Simulation summary

According to r²SCAN+rVV10, non-crystalline Ge₃₁Se₂₇Te₂₄As₁₈ (remark: a learned potential made the glass) has a mass per unit volume of 4.918 g/cm^3, an elastic modulus of 24.291 GPa, an average coordination number of 2.807, an average bond length of 2.517 angstrom and a per-atom formation energy of -0.033 eV per atom.
At the DFT (r2SCAN) level, amorphous Fe68B12Ni12C8 (remark: a learned potential made the glass) shows a mass per unit volume of 7.490 g/cm^3, an average coordination number of 11.935, an average bond length of 2.459 angstrom and a per-atom formation energy of 0.103 eV per atom.
According to r²SCAN+rVV10, amorphous Al53Mg47 oxynitride with 9% N (remark: a learned potential made the glass) has a volumetric mass density of 2.96 g/cm^3.
At the r²SCAN+rVV10 level, amorphous Al40Si40Ca20 oxynitride with 28% N (remark: a learned potential made the glass) shows a volumetric mass density of 2.87 g/cm^3.
At the r²SCAN+rVV10 level, non-crystalline TiO₂-Ta₂O₅-Sc₂O₃-ZrO₂ (13.8 mol% Ta₂O₅, 6 mol% Sc₂O₃ and 6 mol% ZrO₂, balance TiO₂) (remark: a learned potential made the glass) shows a volumetric mass density of 5.08 g/cm^3.
At the r²SCAN+rVV10 level, amorphous Ga20Ge18S50Se12 (remark: a learned potential made the glass) shows a volumetric mass density of 3.43 g/cm^3.
At the r²SCAN+rVV10 level, non-crystalline Se₅₈Si₃₄Ge₈ (remark: a learned potential made the glass) shows a mass per unit volume of 3.523 g/cm^3, an elastic modulus of 21.126 GPa, an average coordination number of 2.807, an average bond length of 2.338 angstrom and a per-atom formation energy of -0.303 eV per atom.
According to r²SCAN+rVV10, amorphous Ta87Nb13 oxide (remark: a learned potential made the glass) has a mass per unit volume of 7.050 g/cm^3, an elastic modulus of 89.687 GPa, an average cation coordination number of 5.649, an average bond length of 1.958 angstrom and a per-atom formation energy of -3.001 eV per atom.
According to a learned potential, non-crystalline Se₆₉.₇S₁₅.₃Si₁₅ has a density (d) of 3.326 g/cm^3, a number density (ρN) of 31.217 atoms/nm³ and an average coordination number of 2.303.
According to r²SCAN+rVV10, non-crystalline Se₃₉Ge₃₅Si₂₆ (remark: a learned potential made the glass) has a volumetric mass density of 4.11 g/cm^3.
According to r²SCAN+rVV10, amorphous Al79P21 oxide (remark: a learned potential made the glass) has a volumetric mass density of 2.85 g/cm^3.
At the r²SCAN+rVV10 level, non-crystalline Si₀.₈₅Ge₀.₁₅O₂ (remark: a learned potential made the glass; the cells have voids) shows a volumetric mass density of 2.48 g/cm^3.
According to r²SCAN+rVV10, non-crystalline Hf₀.₆₂Si₀.₃₈OxNy (N/(N+O) = 0.5) (remark: a learned potential made the glass) has a volumetric mass density of 7.36 g/cm^3.
At the r²SCAN+rVV10 level, amorphous Al56Lu33Si11 oxide (remark: a learned potential made the glass) shows a volumetric mass density of 5.29 g/cm^3.
At the DFT (r2SCAN) level, non-crystalline W₆₄N₃₆ (remark: a learned potential made the glass) shows a volumetric mass density of 15.5 g/cm^3.
According to a learned potential, amorphous Si65La29Al6 oxide has a density (d) of 3.521 g/cm^3, a number density (ρN) of 67.013 atoms/nm³ and an average cation coordination number of 4.856.